DFT results

ZrRh6Ga5 in Cmmm | r2SCAN meta-GGA | elastic constant (C44) 86.6 GPa | elastic constant (C55) 81.7 GPa | elastic constant (C66) 109 GPa
rhombohedral Cu₂Fe₃O₈Pd in R3̄m, no. 166 | r2SCAN+U | elastic constant (C11) 258 GPa | elastic constant (C12) 134 GPa | elastic constant (C13) 124 GPa | elastic constant (C33) 277 GPa | elastic constant (C44) 51.0 GPa | elastic constant (C14) 8.4 GPa
orthorhombic MgRh₃Sn₂ in Cmmm, no. 65 | r2SCAN meta-GGA | elastic constant (C11) 233 GPa | elastic constant (C12) 112 GPa | elastic constant (C13) 137 GPa | elastic constant (C22) 237 GPa | elastic constant (C23) 140 GPa | elastic constant (C33) 219 GPa
monoclinic Ba₂Pd₂Sn in C2/c, no. 15 | r2SCAN meta-GGA | elastic constant (C46) 0.4 GPa
ZnInAlTe4 in I-4 | r2SCAN+rVV10 | elastic constant (C11) 52.0 GPa | elastic constant (C12) 30.3 GPa | elastic constant (C13) 24.7 GPa | elastic constant (C33) 50.2 GPa | elastic constant (C44) 25.1 GPa | elastic constant (C66) 31.1 GPa
monoclinic CaGe₂O₆Zn in C2/c, no. 15 | r2SCAN meta-GGA | elastic constant (C46) 5.7 GPa
HfTa2Al4 in I4/mmm | r2SCAN meta-GGA | elastic constant (C11) 254 GPa | elastic constant (C12) 108 GPa | elastic constant (C13) 79.0 GPa | elastic constant (C33) 288 GPa | elastic constant (C44) 93.3 GPa | elastic constant (C66) 139 GPa
tetragonal GePd₅Sc in P4/mmm, no. 123 | r2SCAN meta-GGA | elastic constant (C11) 226 GPa | elastic constant (C12) 137 GPa | elastic constant (C13) 122 GPa | elastic constant (C33) 233 GPa | elastic constant (C44) 72.4 GPa | elastic constant (C66) 91.1 GPa
triclinic C₈H₁₃CdCl₂N₅O₄ in P1̄, no. 2 | r2SCAN+rVV10 | elastic constant (C11) 34.7 GPa | elastic constant (C12) 22.6 GPa | elastic constant (C13) 17.1 GPa | elastic constant (C22) 31.4 GPa | elastic constant (C23) 15.2 GPa | elastic constant (C33) 33.7 GPa
orthorhombic IrSZr₃ in Cmcm, no. 63 | r2SCAN meta-GGA | elastic constant (C11) 231 GPa | elastic constant (C12) 112 GPa | elastic constant (C13) 96.3 GPa | elastic constant (C22) 182 GPa | elastic constant (C23) 103 GPa | elastic constant (C33) 236 GPa
monoclinic NiRhSe₄ in P2/m, no. 10 | r2SCAN+rVV10 | elastic constant (C46) -2.0 GPa
orthorhombic MoPtRhW in Pmmm, no. 47 | r2SCAN meta-GGA | elastic constant (C11) 434 GPa | elastic constant (C12) 286 GPa | elastic constant (C13) 203 GPa | elastic constant (C22) 439 GPa | elastic constant (C23) 201 GPa | elastic constant (C33) 513 GPa
triclinic F₂Mn₃O₄ in P1̄, no. 2 | r2SCAN+U | elastic constant (C24) -31.6 GPa | elastic constant (C25) -5.1 GPa | elastic constant (C26) -8.1 GPa | elastic constant (C34) 13.8 GPa | elastic constant (C35) 15.2 GPa | elastic constant (C36) 40.8 GPa
L10 IrV | r2SCAN meta-GGA | elastic constant (C11) 521 GPa | elastic constant (C12) 86.9 GPa | elastic constant (C13) 204 GPa | elastic constant (C33) 448 GPa | elastic constant (C44) 164 GPa | elastic constant (C66) 72.3 GPa
trigonal Fe₄NbTi in P3̄m1, no. 164 | r2SCAN meta-GGA | elastic constant (C11) 296 GPa | elastic constant (C12) 93.9 GPa | elastic constant (C13) 80.8 GPa | elastic constant (C33) 285 GPa | elastic constant (C44) 75.7 GPa | elastic constant (C14) 1.0 GPa
hexagonal rubidium nickel tribromide in P6₃/mmc, no. 194 | r2SCAN+U+rVV10 | elastic constant (C11) 40.0 GPa | elastic constant (C12) 13.4 GPa | elastic constant (C13) 7.8 GPa | elastic constant (C33) 53.0 GPa | elastic constant (C44) 0.9 GPa